Computed values

non-crystalline InGaZnO₄ carrying 6.9 OH per nm² of surface, C atom (in C2H6AlO; bonded to 3 H and C) of the adsorbed product of the step O-AlEt2* + H2O → O-AlEt(OH)* + C2H6 (earlier: AlEt3 monomer binds at O-H and loses Et as C2H6), coverage 0.86 × 10¹⁴ cm⁻² by r²SCAN+rVV10 (remark: one small patch, and a learned potential made the glass; the surface is metastable, as it has a lower form; the product may have lower forms) → shortest C–H bond length 1.09 angstrom, maximum bond distance r_max(C–H) 1.10 angstrom, C-C bond distance 1.54 angstrom, height relative to the topmost heavy atom of the surface before adsorption 2.0 angstrom